amorphous ternary oxide containing indium and zinc in a mole ratio of 1 to 1, O atom (bonded to 2 In and 2 Zn; 2.47 Å from the defect) at interstitial H (charge -1; as a hydroxyl; nearest metals In at 2.6 Å, Zn at 2.6 Å, In at 2.6 Å, Zn at 2.7 Å and In at 2.9 Å) by DFT (r2SCAN) (remark: such values missed their lab check; a learned potential made the glass; it may ionize in a larger cell; metals trap two of the electrons, and in HSE06 such forms are almost never as stable as charge +1) => C_Q(¹⁷O) 2.83 MHz, asymmetry parameter η of the electric field gradient tensor 0.29
bare β-Si3N4(0001), band of the N-C stretch of CH2 bonded to C and N (mixed with the rock of CH3 bonded to N; rock of CH3 bonded to C; the 2nd highest in wavenumber of 3 such; 2 modes per cell) at the reacting site after the step Hf(NEtMe)4 → Hf(NEtMe)3* + NEtMe*, 1.5 nm² cell by r²SCAN+rVV10 (remark: the product may have lower forms) => average interatomic distance in the bonds that stretch 1.470 Å, Cartesian force constant of the bonded pair projected onto the bond axis 16.4 eV/Å², contribution of the assigned motion to the band 21 %
C at the position of one O atom in amorphous HfO2 between Pt(111) electrodes, 1.2 Å from the outermost atomic plane of the electrode at interface 1, coordinated by 2 Hf and 1 Pt, 9.9×10¹³ cm⁻² by DFT (r2SCAN) (remark: one site in one model; the defect moves or rebonds away from this site; includes another atom's leaving its site; includes a wider rearrangement of the stack; not checked against measurements) => ΔE_form (Fermi level of the electrode, bulk graphite and O2 molecule references) 2.79 eV
L12 Rh3Ti by r²SCAN + SOC (remark: not checked against measurements) => ballistic conductance per unit area across the (001) plane 1.05 ×10¹⁵ S/m², ballistic conductance per unit area across the (110) plane 1.04 ×10¹⁵ S/m², ballistic conductance per unit area across the (111) plane 1.06 ×10¹⁵ S/m², average Sharvin conductance per unit area over all plane orientations 1.05 ×10¹⁵ S/m²
bare (110) face of molybdenum, reaction MoO2Cl2 → MoO2Cl* + Cl* at a full inhibitor layer of benzotriazole (bound by benzotriazole → C6H5N3*; 2.0 per nm²), less one molecule per cell,, cell footprint 1.54 nm² by rev-vdW-DF2//r²SCAN+rVV10 (remark: not checked against measurements) => reaction energy from the separated reactants to the adsorbed products -5.03 eV
Cl impurity in a Σ3 [1-10](112) symmetric tilt boundary of FCC Cu, sitting substitutionally on Cu positions, solute excess counted as 6.39 solute atoms per nm² by DFT (r2SCAN) (remark: the solute changed the boundary's structure) => shortest Cl-Cu contact 2.33 Å, minimum Cl–Cl separation 2.53 Å, Q_Bader of solute Cl -0.49 e, increase in normal expansion over the pure, solute-free grain boundary 0.59 Å
GaN, Ni interstitial defect, charge state +2, 2 unpaired electrons, free-carrier scattering neglected, defect concentration 1 × 10²⁰ cm⁻³ by r²SCAN + T-matrix and Boltzmann transport (remark: this method missed its lab check on dopants that give free carriers; the defect's scattering is probably a little low; leaves out scattering by the defect's spin or reorientation) => average phonon-defect scattering rate at 1 THz due to force-constant changes only 0.027 ns⁻¹, average phonon-defect scattering rate at 1.5 THz due to force-constant changes only 0.17 ns⁻¹, average phonon-defect scattering rate at 2 THz due to force-constant changes only 0.71 ns⁻¹, average phonon-defect scattering rate at 3 THz due to force-constant changes only 9.1 ns⁻¹, average phonon-defect scattering rate at 4 THz due to force-constant changes only 110 ns⁻¹, average phonon-defect scattering rate at 6 THz due to force-constant changes only 95 ns⁻¹
slab model of the orthorhombic Pbcn Hf0.5Zr0.5O2 (111) surface (free-standing, 5 cation layers), indexed with a = 4.9 Å, b = 5.7 Å, c = 5.2 Å, alternating Hf/Zr planes, +3% in-plane biaxial strain, unpassivated by r²SCAN on r²SCAN+rVV10 geometries (remark: not checked against measurements; it may have no barrier to the lower form; only metastable) => surface formation energy (mean of both faces, relative to the equally strained crystal) 1.38 J m⁻², total energy minus that of the strain-free bulk P21/c structure 601.3 meV per cation, vacuum level step across the film (positive-polarization side minus negative-polarization side) -0.09 eV